{"formula": "C", "sg": "Fd-3m", "case": "N on C's site, charge -1, no free-carrier scattering, 1e20 defects/cm³", "xc": "HSE06 (partly with r2SCAN force constants) + T-matrix and Boltzmann transport", "remark": "the same calculation in r2SCAN missed its lab check on dopants that give free carriers; from a small supercell, whose images affect the defect strongly", "lattice contribution to thermal conductivity at room temperature including boundary scattering with L_b = 20 nm [W/m·K]": 68.0, "lattice contribution to thermal conductivity at room temperature including boundary scattering with L_b = 100 nm [W/m·K]": 203, "lattice contribution to thermal conductivity at room temperature including boundary scattering with L_b = 1000 nm [W/m·K]": 481}
{"formula": "wurtzite ZnO with Li on 4.17% of the cation sites and Sc on 4.17% of the cation sites", "case": "stress-free, one quasi-random Zn44Li2Sc2O48 cell", "xc": "r2SCAN+rVV10", "mean in-plane Born effective charge of O (plane normal to c) [e]": -2.07, "mean Born dynamical charge of O along [0001] or [001] (c axis) [e]": -2.13}
{"formula": "bare NiAl(110) surface", "case": "C atom (bonded to 3 H and C; one of 3 alike) of intact adsorbed GaEt3, θ = 1.08 nm⁻²", "xc": "r2SCAN+rVV10", "remark": "at best metastable, as a reacted form is lower", "distance from C to its nearest bonded H neighbour [Å]": 1.09, "maximum C–H bond length [Å]": 1.10, "internuclear distance of the carbon-carbon bond [Å]": 1.53, "z − z(top heavy atom of the adsorbate-free surface) [Å]": 3.2}
{"formula": "alpha-quartz SiO2", "sg": "P3221", "case": "Pd on Si's site, net spin 1 μB at charge +1 and 2 μB at charge 0", "xc": "DFT (r2SCAN)", "remark": "the spin is unsure; a lower state was found; such values missed their lab check", "effective phonon energy ħΩ in charge state +1, along the +1/0 configuration coordinate [meV]": 19, "reorganisation energy λ for q = 0, starting at the q = +1 equilibrium geometry [eV]": 1.03, "Huang–Rhys factor on the q = 0 potential energy surface, starting from the q = +1 structure": 30, "effective phonon energy ħΩ in charge state 0, along the +1/0 configuration coordinate [meV]": 26, "PL FWHM (0 K, electron capture, initial charge +1) [eV]": 0.57}
{"formula": "wurtzite Al0.75Sc0.25N with Be on 6.25% of the cation sites and compensating vacancies on 2.08% of the N sites", "case": "stress-free, one quasi-random Al33Sc12Be3N47 cell", "xc": "DFT (PBEsol)", "longitudinal sound velocity v_33^D [km/s]": 8.97}
{"formula": "a-InGaZnO₄ at a low density of 4.75 g/cm³", "case": "Zn atom (neighbours O at 1.88, 1.91 and 1.95 Å; nearest metal Ga at 2.97 Å; 4.56 Å from the defect) at an O vacancy (charge +1; the missing O was bonded to 1 In, 2 Ga and 1 Zn; nearest metals Ga at 1.9 Å, Ga at 2.1 Å, In at 2.3 Å, Zn at 2.5 Å and Ga at 2.9 Å)", "xc": "LAK on r2SCAN geometries", "remark": "not checked against measurements; a learned potential made the glass; the isotropic part lacks core polarization; this form is never the stable one in HSE06", "⁶⁷Zn isotropic hyperfine parameter A_iso [MHz]": 27.0, "principal value of A(⁶⁷Zn) with the smallest magnitude [MHz]": 26.1, "principal value of A(⁶⁷Zn) with the second-largest magnitude [MHz]": 26.8, "⁶⁷Zn hyperfine principal value (largest in magnitude) [MHz]": 28.2}
{"formula": "missing oxygen atom in amorphous In-Ga oxide with an In-to-Ga atomic ratio of 2:1", "case": "site-averaged (4 sites), O site coordinated by 1 In + 2 Ga", "xc": "hybrid DFT (HSE06)", "remark": "a learned potential made the glass; not checked against measurements; the RPA puts such levels lower in energy; leaves out sites that trap nothing; some of its traps are shallow in r2SCAN, and may ionise in a larger cell", "(2+/0) CTL below the CBM [eV]": -0.76, "+2/0 transition level below the conduction band, with both charges kept at one site [eV]": -0.55}
{"formula": "amorphous Si3N4 with 4.3 NH2 and 4.3 NH per nm²", "case": "tricarbonyl(cycloheptatriene)molybdenum adsorbed, 1.16 nm² cell", "xc": "r2SCAN+rVV10", "remark": "one patch of a glass that a learned potential made; the slab has a lower form", "shortest C–H distance between the molecule and the surface (C in the molecule, H in the surface) [Å]": 2.47, "Bader charge of the adsorbate [e]": -0.03}
{"formula": "Rh at an W site in a-W₂N", "case": "site-averaged", "xc": "DFT (r2SCAN)", "remark": "a learned potential made the glass", "atoms-in-molecules (AIM) charge on Rh [e]": -0.74, "V_Bader(Rh) [Å^3]": 16.8, "local moment on the Rh atom [μ_B]": 0.0, "d_NN of Rh [Å]": 2.40}
{"formula": "gas-phase reaction Cr(vtms)(CO)5 → Cr(vtms)(CO)4 + CO", "case": "vtms: vinyltrimethylsilane", "xc": "a collision-limit estimate on CCSD(T)//PBE0-D3(BJ)", "remark": "not checked against measurements; the program warned about an electronic state", "log10 of an upper bound on the high-pressure rate constant in s⁻¹ at 200 °C": 4.3, "log10 of an upper bound on the high-pressure rate constant in s⁻¹ at 300 °C": 6.6, "log10 of an upper bound on the high-pressure rate constant in s⁻¹ at 400 °C": 8.3}
{"formula": "SiCl on tetragonal WSi₂(112) with Si termination", "xc": "rev-vdW-DF2", "adsorbate net charge from Bader charge analysis [e]": -0.08, "ΔWF on adsorption, 1.24 nm² per adsorbate [eV]": 0.09, "highest harmonic vibrational frequency of the adsorbate [1/cm]": 557}
{"formula": "zinc-blende Ge₀.₅Si₀.₅", "sg": "F4̄3m, no. 216", "case": "substitutional Ce on the Ge site", "xc": "DD-RSH-CAM", "nearest-neighbour Ce–Si distance, charge state +1 [Å]": 2.76, "Ce displacement from the ideal lattice site, charge state +1 [Å]": 1.25, "nearest-neighbour Ce–Si distance, charge state -1 [Å]": 2.77, "Ce displacement from the ideal lattice site, charge state -1 [Å]": 1.16}
{"formula": "reaction H₂* + O* → OH* + H* on Ru(101̄5)", "xc": "RPBE//rev-vdW-DF2", "transition-state energy relative to the separately adsorbed reactants [eV]": 1.00}
{"formula": "MeCHO adsorbed on amorphous Al2O3 with 7.2 OH per nm²", "case": "coverage 0.90 per nm², intact", "xc": "r2SCAN+rVV10", "remark": "one small patch, and a learned potential made the glass; the surface is metastable, as it has a lower form; at best metastable, as a reacted form is lower in r2SCAN+rVV10", "substrate deformation energy E_def,sub [eV]": 0.46, "deformation energy of the adsorbate [eV]": 0.05, "interaction energy of the strained adsorbate and surface in the distortion/interaction analysis [eV]": -1.59, "dispersion component of the adsorption energy from the nonlocal correlation functional [eV]": -0.19}
{"formula": "P-substituted Al₃Ti(110) (Al-terminated, one Al → P, site depth 4.0 Å)", "xc": "RPBE on rescaled rev-vdW-DF2 geometries", "remark": "the same calculation in rev-vdW-DF2 missed its lab check on pure metals", "E_subst for P replacing Al, with μ(P) = E(PH₃, gas) − (3/2)E(H₂, gas) and μ(Al) = E(solid Al) per atom [eV]": -0.46}
{"formula": "hydroxylated monoclinic HfO2(-111), with 2.3 terminal OH and 2.3 bridging OH per nm²", "case": "band of the antisymmetric Hf-O stretch of O bonded to two Hf (mixed with the antisymmetric Hf-O stretch of O bonded to three Hf; one mode per cell) at the reacting site after the step O-H* + O-HfCl3* → (O)2HfCl2* + HCl (earlier: HfCl4 binds at O-H and loses Cl as HCl), 1.3 nm² cell", "xc": "r2SCAN+rVV10", "remark": "not checked against measurements; the product may have lower forms", "integrated IR absorption intensity per cell, polarised along the surface normal [km/mol]": 170}
{"formula": "antimony diffusion along the Σ5 (310)[001] symmetric tilt grain boundary in fcc copper", "xc": "DFT (r2SCAN)", "remark": "this method missed its lab check; may depend on the cell's width", "E_m of the substitutional Sb–Cu vacancy pair along [13̄0] [eV]": 1.25}
{"formula": "Si(110) surface with each topmost Si atom bonded to one H atom", "case": "etch step (*Si)SiF3 + H2O(g) → *SiH + SiF3(OH)(g) (H2O breaking the last Si-Si back bond; once the site has reacted with 2 HF), 1.25 nm² surface cell", "xc": "HSE06-D3(BJ)//r2SCAN+rVV10", "remark": "r2SCAN+rVV10 missed its lab check on barriers", "activation barrier relative to the adsorbed reactants [eV]": 1.10, "E_TS (relative to separated reactants) [eV]": 0.95}
{"formula": "amorphous mixed oxide of indium, gallium and zinc in the atomic proportions 2:1:2", "case": "O atom (bonded to 2 In, 1 Ga and 1 Zn at 1.87 to 2.37 Å), non-defective cell, melt-quench realization 4", "xc": "HSE06 on r2SCAN geometries", "remark": "such values missed their lab check; a learned potential made the glass", "¹⁷O QCC (C_Q) [MHz]": -2.65}
{"formula": "amorphous In-Ga-Zn oxide (In:Ga:Zn = 5:1:6)", "case": "Zn atom (bonded to 4 O at 1.91 to 2.34 Å), defect-free, quenched sample 2", "xc": "r2SCAN with semicore states", "remark": "such values missed their lab check; a learned potential made the glass", "C_Q (e²qQ/h) of ⁶⁷Zn [MHz]": 33.2}
{"formula": "oxygen-deficient ferroelectric o-phase ZrO₂ (Pca2_1), uncompensated, O-site vacancy fraction 3.12%", "case": "homogeneous switching, Pca2_1 → Pbcm → Pca2_1 with O crossing the cation planes, stress-free Zr₃₂O₆₂ cell", "xc": "HSE06 on r2SCAN+rVV10 geometries", "remark": "not checked against measurements", "activation barrier for ferroelectric switching [meV per formula unit]": 147.0}
{"formula": "gaseous V(OiPr)2", "case": "name: diisopropoxovanadium", "xc": "binary-encounter-Bethe (BEB) theory on Hartree-Fock orbitals with an ωB97M-V threshold", "remark": "not checked against measurements; Hartree-Fock's electronic state may differ from DFT's", "k_ion (Maxwellian electrons, k_BT = 2 eV) [m³/s]": 4.6e-16, "k_ion (Maxwellian electrons, k_BT = 3 eV) [m³/s]": 3.6e-15, "k_ion (Maxwellian electrons, k_BT = 5 eV) [m³/s]": 2.5e-14, "k_ion (Maxwellian electrons, k_BT = 10 eV) [m³/s]": 1.4e-13}
{"formula": "layered hexagonal Ga₀.₇₅Sc₀.₂₅N kept flat, O substituting on 12.5% of the anion sites, with vacancies on 4.17% of the cation sites compensating", "case": "fully relaxed, single Ga₃₄Sc₁₂N₄₂O₆ SQS", "xc": "DFT (LDA)", "remark": "not checked against measurements", "a [Å]": 3.402, "unit-cell parameter c [Å]": 4.469}
{"formula": "wurtzite AlN with 25% Y on the cation sublattice, the Y atoms occupying only every other basal plane", "case": "fully relaxed Al₃₆Y₁₂N₄₈ supercell", "xc": "DFT (PBEsol)", "remark": "the same calculation in r2SCAN+rVV10 missed its lab check", "k_t² [%]": 8.7}
{"formula": "the reaction PF2O* → PF2* + O* on Co(0001)", "xc": "RPBE//rev-vdW-DF2", "remark": "not checked against measurements", "surface reaction energy ΔE, each adsorbate in its own cell [eV]": 0.24}
{"formula": "short-circuited metal-ferroelectric-metal capacitor of P4mm PbTiO₃(001) with RuO₂-terminated SrRuO₃(001) as the metal", "case": "abrupt interfaces, cubic-phase perovskite SrRuO₃ strained to match a single-domain, PbO-terminated film of 13 cation planes", "xc": "r2SCAN+rVV10", "remark": "not checked against measurements; a band edge is near the Fermi level in r2SCAN+rVV10, so carriers may spill into the film", "out-of-plane internal field E_int in the film (positive if parallel to the polarization) [MV/cm]": -4.4}
{"formula": "dissociative electron attachment to gas-phase SnH₃Cl yielding H⁻ and SnH₂Cl", "xc": "B2GP-PLYP-D3(BJ)//ωB97X-D3(BJ)", "remark": "not checked against measurements", "thermodynamic threshold energy at 0 K [eV]": 2.56}
{"formula": "tetragonal (P42/nmc) Hf0.5Zr0.5O2", "case": "clamped to the polar phase's (001) plane at -3% biaxial strain, in its own lowest orientation, one quasi-random Hf16Zr16O64 cell", "xc": "DFT (r2SCAN)", "remark": "the same calculation in r2SCAN+rVV10 missed its lab check", "relative energy with respect to the ferroelectric Pca2_1 film [meV per formula unit]": 20.0}
{"formula": "cubic Sc2O3", "sg": "Ia-3", "case": "interstitial Si", "xc": "r2SCAN with HSE06 band edges", "remark": "a lower state may be missing; a charge may not be stable; the host's gap may be too narrow", "(0/1-) CTL above the VBM [eV]": 4.78, "(0/1-) CTL below the CBM [eV]": 0.91, "(1-/2-) CTL above the VBM [eV]": 4.84, "(1-/2-) CTL below the CBM [eV]": 0.85}
{"formula": "hydrogenated amorphous silicon carbide (SiC:H) with 42% H (modelled as Si40C44H60)", "case": "reaction Si-Si + HCl → Si-Cl + H-Si of one molecule with one Si-Si bond, lowest found in a search over such bonds", "xc": "r2SCAN+rVV10", "remark": "barely checked against measurements; the glass is a bond-switching model; probably about 0.2 eV too low, to judge by coupled cluster on molecules", "saddle-point energy (isolated molecule + pristine glass taken as zero) [eV]": 0.26}
{"formula": "amorphous In-Ga oxide (In:Ga = 1:1)", "case": "O atom (bonded to 2 In and 2 Ga; 3.43 Å from the defect) at an O vacancy holding one H (charge -1; as H on metal; the missing O was bonded to 3 In and 1 Ga; nearest metals In at 2.0 Å, Ga at 2.1 Å, In at 2.2 Å, In at 2.4 Å and Ga at 3.2 Å)", "xc": "LAK on r2SCAN geometries", "remark": "such values missed their lab check; a learned potential made the glass; it may ionize in a larger cell; metals trap two of the electrons, and in HSE06 such forms are almost never as stable as charge +1", "¹⁷O QCC (C_Q) [MHz]": 2.82}
{"formula": "an O vacancy holding two H in amorphous Ga-Zn oxide (Ga:Zn = 2:1)", "xc": "DD-PBE0", "remark": "a learned potential made the glass; not checked against measurements", "spread (1σ) over sites in the reaction energy per H of H₂ gas filling the vacancy, with charge 0 empty and 0 filled and the Fermi energy at the CBM [eV]": 0.16, "spread (1σ) over sites in the reaction energy per H of H₂ gas filling the vacancy, with charge +2 empty and 0 filled and the Fermi energy at the CBM [eV]": 0.22}